At the DD-r2SCAN level, substitutional calcium on the lanthanum site adjacent to an oxygen vacancy in rhombohedral lanthanum aluminate (charge-state-specific ground-state geometry) (remark: the pair may not be bound; its two charges lie on unlike sites or axes; not checked against measurements) shows an acceptor level (0/−) above E<sub>v</sub> of 4.70 eV.
At the HSE06 hybrid DFT level, C on Si's site next to a vacancy of Si in 4H-SiC [P63mc] (on the hexagonal site of Si and the hexagonal site of Si, net spin 1 μB at charge +1 and 0 μB at charge 0) (remark: the same atoms are lower as another defect; may be a broken-symmetry spin state; the spin is unsure) shows a donor level (+/0) above E<sub>v</sub> of 0.41 eV and a donor level (+/0) below E<sub>c</sub> of 2.73 eV.
According to HSE06 hybrid DFT, palladium at an interstitial site in zinc-blende gallium phosphide (remark: a lower state may be missing; less sure for a partly filled d or f shell; a charge may not be stable; this method missed its lab check) has a donor level (+/0) above E<sub>v</sub> of 0.10 eV and a donor level (+/0) below E<sub>c</sub> of 2.16 eV.
According to HSE06 hybrid DFT, substitutional rhodium on the gallium site in zinc-blende gallium arsenide (spin magnetic moments of 2 and 3 μB in charge states 0 and -1, respectively) (remark: the spin is unsure) has an acceptor level (0/−) above E<sub>v</sub> of 0.66 eV and an acceptor level (0/−) below E<sub>c</sub> of 0.69 eV.
At the DD-RSH-CAM level, ruthenium at an interstitial site in monoclinic WO<sub>3</sub> (tungsten trioxide) [#14] (remark: a lower state may be missing; a less sure level; less sure for a partly filled d or f shell; this method missed its lab check) shows a transition level (5+/4+) above E<sub>v</sub> of 1.74 eV, a transition level (5+/4+) below E<sub>c</sub> of 2.12 eV, a transition level (4+/3+) above E<sub>v</sub> of 2.53 eV, a transition level (4+/3+) below E<sub>c</sub> of 1.33 eV, a triple donor level (3+/2+) above E<sub>v</sub> of 3.08 eV and a triple donor level (3+/2+) below E<sub>c</sub> of 0.78 eV.
According to HSE06 hybrid DFT, substitutional iron on the hafnium site in tetragonal HfSiO<sub>4</sub> (hafnium silicate) [#141] (charge-state-specific ground-state geometry) (remark: not checked against measurements) has a double acceptor level (−/2−) above E<sub>v</sub> of 4.02 eV, a shift per unit pressure of the (-1/-2) defect level measured from the valence band edge, E<sub>T</sub> − E<sub>V</sub> of 45 meV/GPa and a pressure derivative of the (-1/-2) level depth below the conduction-band minimum of -20 meV/GPa.
According to DD-r2SCAN, substitutional aluminum on the zirconium site in HfZrO<sub>4</sub> (HZO) [#7] (spin magnetic moments of 1 and 0 μB in charge states 0 and -1, respectively) (remark: the same atoms are lower as another defect) has an acceptor level (0/−) above E<sub>v</sub> of 1.46 eV and an acceptor level (0/−) below E<sub>c</sub> of 4.87 eV.
At the r2SCAN+rVV10 with HSE06 band edges + a hydrogenic model with r2SCAN's band mass level, copper at an interstitial site in monoclinic BiSbTe<sub>3</sub> [#10] (ordered phase of the alloy) (remark: an unsure finite-size correction; a lower state may be missing; spin-orbit coupling matters here, and is left out; less sure for a partly filled d or f shell; this method missed its lab check) shows a donor level (+/0) above E<sub>v</sub> of 0.60 eV and a donor level (+/0) below E<sub>c</sub> of 0.00 eV.
At the G0W0 from r2SCAN + r2SCAN+rVV10 relaxation energies level, substitutional niobium on the zinc site in tetragonal MgZnSe<sub>2</sub> [#115] (ordered phase of the alloy) (remark: less sure for a partly filled d or f shell; a charge may not be stable; an unsure finite-size correction; the host's gap may be too narrow; not converged with the cell's size; not checked against measurements) shows a triple donor level (3+/2+) above E<sub>v</sub> of 0.54 eV.
At the DD-r2SCAN level, substitutional magnesium on the zirconium site adjacent to substitutional titanium on the zirconium site in baddeleyite (zirconia) (charge-state-specific ground-state geometry) (remark: the pair may not be bound; its two charges lie on unlike sites or axes; not checked against measurements) shows a triple acceptor level (2−/3−) above E<sub>v</sub> of 4.62 eV, a shift per unit pressure of the (-2/-3) defect level measured from the valence band edge, E<sub>T</sub> − E<sub>V</sub> of 27 meV/GPa and a pressure derivative of the (-2/-3) level depth below the conduction-band minimum of -25 meV/GPa.
According to HISS, substitutional tin on the hafnium site adjacent to hydrogen at an interstitial site in monoclinic hafnium oxide [#14] (spin magnetic moments of 1 and 0 μB in charge states -2 and -3, respectively) (remark: one charge is never the lowest (negative U); the pair isn't bound at some charges; this method missed its lab check) has a triple acceptor level (2−/3−) above E<sub>v</sub> of 5.04 eV and a triple acceptor level (2−/3−) below E<sub>c</sub> of 1.53 eV.
According to HSE06 hybrid DFT, a substitutional germanium atom adjacent to carbon at an interstitial site in c-silicon (spin magnetic moments of 0 and 1 μB in charge states 0 and -1, respectively) has an acceptor level (0/−) above E<sub>v</sub> of 1.03 eV and an acceptor level (0/−) below E<sub>c</sub> of 0.11 eV.
According to r2SCAN+rVV10 with HSE06 band edges, Pb on Mg's site in Mg3CdTe4 [P-43m] (an ordered alloy) (remark: spin-orbit coupling matters here, and is left out; the host's gap may be too narrow) has a donor level (+/0) above E<sub>v</sub> of 0.88 eV and a donor level (+/0) below E<sub>c</sub> of 1.87 eV.
At the DD-r2SCAN level, S on O's site next to interstitial F in alpha-quartz SiO2 [P3221] (in its lowest form at each charge) (remark: not checked against measurements) shows an acceptor level (0/−) above E<sub>v</sub> of 5.53 eV, a shift per unit pressure of the (0/-1) defect level measured from the valence band edge, E<sub>T</sub> − E<sub>V</sub> of -1 meV/GPa and a pressure derivative of the (0/-1) level depth below the conduction-band minimum of 130 meV/GPa.
At the r2SCAN meta-GGA level, substitutional carbon on the silicon site adjacent to a nitrogen vacancy in beta-silicon nitride (N site with 3 Si ligands, mean bond length 1.73 Å, net spin moment 0 μB when the charge is +1 and 1 μB when it is 0) (remark: this method missed its lab check) shows a donor level (+/0) above E<sub>v</sub> of 2.45 eV and a donor level (+/0) below E<sub>c</sub> of 2.54 eV.
At the r2SCAN meta-GGA level, substitutional bismuth on the aluminum site in corundum (alumina) (spin magnetic moments of 1 and 0 μB in charge states +1 and 0, respectively) (remark: this method missed its lab check) shows a donor level (+/0) above E<sub>v</sub> of 2.06 eV and a donor level (+/0) below E<sub>c</sub> of 5.09 eV.
According to DD-RSH-CAM, substitutional palladium on the aluminum site in cubic In<sub>3</sub>AlAs<sub>4</sub> [#215] (ordered phase of the alloy) (remark: spin-orbit coupling matters here, and is left out; less sure for a partly filled d or f shell) has a donor level (+/0) above E<sub>v</sub> of 0.24 eV, a donor level (+/0) below E<sub>c</sub> of 0.91 eV, an acceptor level (0/−) above E<sub>v</sub> of 0.60 eV and an acceptor level (0/−) below E<sub>c</sub> of 0.56 eV.
According to HISS, P on Al's site in wurtzite AlN [P63mc] (net spin 0 μB at charge 0 and 1 μB at charge -1) (remark: one charge is never the lowest (negative U); this method missed its lab check) has an acceptor level (0/−) above E<sub>v</sub> of 5.46 eV and an acceptor level (0/−) below E<sub>c</sub> of 1.15 eV.
At the HSE06 hybrid DFT level, substitutional aluminum on the silicon site adjacent to a nitrogen vacancy in orthorhombic Si<sub>2</sub>N<sub>2</sub>O (disilicon dinitride oxide) [#36] (charge-state-specific ground-state geometry) (remark: the pair may not be bound; its two charges lie on unlike sites or axes; not checked against measurements) shows a double acceptor level (−/2−) above E<sub>v</sub> of 4.70 eV, a shift per unit pressure of the (-1/-2) defect level measured from the valence band edge, E<sub>T</sub> − E<sub>V</sub> of 31 meV/GPa and a pressure derivative of the (-1/-2) level depth below the conduction-band minimum of 27 meV/GPa.
At the r2SCAN with HSE06 band edges + a polaron self-interaction correction level, Gd on Ga's site in GaAl7N8 [Cm] (an ordered alloy) (remark: the host's gap may be too narrow; 4f levels left out) shows a donor level (+/0) above E<sub>v</sub> of 0.58 eV and a donor level (+/0) below E<sub>c</sub> of 4.65 eV.
At the r2SCAN with HSE06 band edges level, substitutional molybdenum on the zinc site in sphalerite zinc selenide (remark: less sure for a partly filled d or f shell; the host's gap may be too narrow) shows a double donor level (2+/+) above E<sub>v</sub> of 0.91 eV and a double donor level (2+/+) below E<sub>c</sub> of 1.51 eV.
At the DD-PBE0 on r2SCAN geometries level, platinum interstitial in amorphous Al<sub>2</sub>O<sub>3</sub> (ground-state site in each structural model, averaged over models) (remark: not checked against measurements; a learned potential made the glass; charge or spin leaves the guest in some cells; an electronic state is unsure) shows a transition level (4+/3+) above E<sub>v</sub> of 1.03 eV.
According to G0W0 from r2SCAN + r2SCAN relaxation energies, titanium at an interstitial site in cubic InAl<sub>3</sub>As<sub>4</sub> [#215] (ordered phase of the alloy) (remark: a lower state may be missing; less sure for a partly filled d or f shell; a charge may not be stable; an unsure finite-size correction; not converged with the cell's size; not checked against measurements) has a transition level (4+/3+) above E<sub>v</sub> of 0.19 eV.
According to HSE06 hybrid DFT, a substitutional chlorine atom in cubic C (carbon) [#227] (spin magnetic moments of 2 and 1 μB in charge states -1 and -2, respectively) has a double acceptor level (−/2−) above E<sub>v</sub> of 5.23 eV and a double acceptor level (−/2−) below E<sub>c</sub> of 0.06 eV.
At the DD-r2SCAN level, substitutional rhenium on the gallium site in CuAu-I ordered InGaAs<sub>2</sub> [#115] (ordered alloy, ground-state structure in each charge state) (remark: not checked against measurements) shows a donor level (+/0) above E<sub>v</sub> of 0.45 eV, a shift per unit pressure of the (+1/0) defect level measured from the valence band edge, E<sub>T</sub> − E<sub>V</sub> of -15 meV/GPa and a pressure derivative of the (+1/0) level depth below the conduction-band minimum of 114 meV/GPa.
At the DD-RSH-CAM level, substitutional boron on the zinc site in cubic Zn<sub>4</sub>SeS<sub>3</sub> [#215] (ordered phase of the alloy) (remark: this method missed its lab check) shows a transition level (+/−) above E<sub>v</sub> of 3.54 eV and a transition level (+/−) below E<sub>c</sub> of 0.17 eV.
At the PBEsol on r2SCAN geometries level, gallium interstitial in amorphous Y<sub>2</sub>O<sub>3</sub> (ground-state site in each structural model, averaged over models) (remark: not checked against measurements; a learned potential made the glass) shows a donor level (+/0) above E<sub>v</sub> of 3.27 eV.
At the HSE06 hybrid DFT level, Co on Sc's site in cubic Sc2O3 [Ia-3] (on the 8a site with 6 O neighbours at a mean 2.12 Å) (remark: less sure for a partly filled d or f shell; a charge may not be stable; the host's gap may be too narrow; this method missed its lab check) shows a double acceptor level (−/2−) above E<sub>v</sub> of 5.52 eV and a double acceptor level (−/2−) below E<sub>c</sub> of 0.20 eV.
At the DD-RSH-CAM level, Sc on Zn's site in MgZn7Se8 [F-43m] (an ordered alloy, on the 4b site with 4 Se neighbours at a mean 2.47 Å) (remark: less sure for a partly filled d or f shell; this method missed its lab check) shows a donor level (+/0) above E<sub>v</sub> of 2.94 eV and a donor level (+/0) below E<sub>c</sub> of 0.26 eV.
At the HSE06 hybrid DFT level, substitutional technetium on the germanium site in rutile germanium dioxide [#136] (charge-state-specific ground-state geometry) (remark: not checked against measurements) shows a donor level (+/0) above E<sub>v</sub> of 1.32 eV, a shift per unit pressure of the (+1/0) defect level measured from the valence band edge, E<sub>T</sub> − E<sub>V</sub> of 7 meV/GPa and a pressure derivative of the (+1/0) level depth below the conduction-band minimum of 46 meV/GPa.
According to HSE06 hybrid DFT, substitutional gold on the molybdenum site in 2H-molybdenum diselenide (remark: spin-orbit coupling matters here, and is left out; less sure for a partly filled d or f shell) has a donor level (+/0) above E<sub>v</sub> of 0.24 eV, a donor level (+/0) below E<sub>c</sub> of 1.18 eV, an acceptor level (0/−) above E<sub>v</sub> of 0.63 eV and an acceptor level (0/−) below E<sub>c</sub> of 0.78 eV.
At the r2SCAN with HSE06 band edges level, cobalt at an interstitial site in ferroelectric lithium tantalate [#161] (remark: a lower state may be missing; less sure for a partly filled d or f shell; the host's gap is unsure) shows a transition level (4+/3+) above E<sub>v</sub> of 1.26 eV, a transition level (4+/3+) below E<sub>c</sub> of 4.18 eV, a triple donor level (3+/2+) above E<sub>v</sub> of 2.91 eV, a triple donor level (3+/2+) below E<sub>c</sub> of 2.53 eV, a double donor level (2+/+) above E<sub>v</sub> of 3.49 eV and a double donor level (2+/+) below E<sub>c</sub> of 1.95 eV.